Simulation summary

## V3SiC (space group Pnma), (100) surface, ending in V (out of VC) over V, C (out of VC) and Si
r2SCAN results
directionally averaged tensile surface stress: 1.7 N/m

## SrCa4O5 (space group C2/m), (101) surface, outermost layer SrCa4O5, subsurface SrCa4O5, from the bulk band edges
r2SCAN results
electron affinity (EA): 0.2 eV

## monoclinic HfO2, N_{O}-Si_{Hf} associate
HSE06 results
remark: some electrons of N_O–Si_Hf(-3) may be the host's own; some electrons of Si_Hf(-2) may be the host's own
binding energy Eb (positive means attraction) for (N_{O}-Si_{Hf})^{3-} formed from N_{O}^{-} + Si_{Hf}^{2-}: -0.71 eV

## TaVO5 (space group P21/c), interstitial H
r2SCAN with HSE06 band edges results
remark: further charges may be stable
(+/0) thermodynamic transition level above the valence band edge: 3.19 eV
(+/0) thermodynamic transition level below the conduction band edge: 0.41 eV

## NaCl·2H2O (space group P21/c)
r2SCAN+rVV10 results
exfoliation energy (E_exf): 31.4 meV/Å^2
energy of exfoliation: 63 meV per atom
exfoliation energy without layer relaxation: 42.7 meV/Å^2
monolayer E_vac − E_VBM: 6.34 eV
depth of the monolayer conduction band minimum below the vacuum level: 1.16 eV

## Cu2Al2Te3Se (space group C2), H_{i} defect
HSE06 results
(+/-) thermodynamic transition level above the valence band edge: 0.54 eV
(+/-) thermodynamic transition level below the conduction band edge: 1.50 eV

## ScHf4N5 (space group R-3m), (0001) surface, outermost layer Sc, subsurface N and, on the other side, outermost layer N, subsurface Hf, N, Hf, N and Hf
r2SCAN results
mean surface excess energy per unit area: 2.80 J/m2
average tensile surface stress (τ11 + τ22)/2: -3.3 N/m

## PtSnTe (space group P213), (110) surface, outermost layer a half layer of Te, subsurface Pt2SnTe
r2SCAN results
outward shift δz of outer Te atoms with respect to mid-slab: 0.06 Å

## YOCl (space group R-3m)
r2SCAN+rVV10 results
exfoliation energy (E_exf): 13.0 meV/Å^2
energy of exfoliation: 27 meV per atom
monolayer E_vac − E_VBM: 8.32 eV
depth of the monolayer conduction band minimum below the vacuum level: 3.47 eV

## CdZn7Se8 (space group F-43m), In_{Cd} defect
HSE06 results
remark: further charges may be stable
(+/0) thermodynamic transition level above the valence band edge: 2.19 eV
(+/0) thermodynamic transition level below the conduction band edge: 0.02 eV

## K2MoO4 (space group C2/m), (001) surface, outermost layer O, subsurface O and K
r2SCAN results
directionally averaged tensile surface stress: 0.4 N/m

## La4Bi2O9 (space group P1), Mg_{La} defect, Wyckoff site 1a, (x, y, z) = (0, 0, 0), atomic chemical potentials minimizing the defect formation energy
r2SCAN with HSE06 band edges results
remark: further charges may be stable
E_form (EF at midgap): 0.73 eV